Computed values

Within HSE06, ZnN in No. 216 is found to have a density of states within about 0.2 eV of the Fermi level of 0.653 states/eV per atom and a mean Fermi velocity of 5.392 10⁵ m/s.
Na₂CuAsTe₄ in No. 121 was studied in r²SCAN, where its density of states within about 0.2 eV of the Fermi level equals 0.492 states/eV per atom.